[harmonic transition-state theory on RPBE//rev-vdW-DF2] loss of one H atom from adsorbed CH₃CH to the Mo(111) surface, leaving CH₂CH* and H*: log10(k_1/s⁻¹), forward step, T = 200 °C = 9.3, log10(k_1/s⁻¹), forward step, T = 300 °C = 9.7, log10(k_1/s⁻¹), forward step, T = 400 °C = 10.1, log10 k_b (s⁻¹ per site, unit coverages) at 300 °C = 7.1
[harmonic transition-state theory on RPBE//rev-vdW-DF2] reaction Ru(acac)2* + O* → Ru(acac)* + CH3C(O)2CHC(CH3)O* on Ru(0001), acac: acetylacetonate (remark: only an estimate, as no saddle converged): lg(k_f/s⁻¹) at 200 °C, site-normalised, unit coverages = -3.5, lg(k_f/s⁻¹) at 300 °C, site-normalised, unit coverages = 0.2, lg(k_f/s⁻¹) at 400 °C, site-normalised, unit coverages = 2.7, log10 k_b (s⁻¹ per site, unit coverages) at 300 °C = -2.3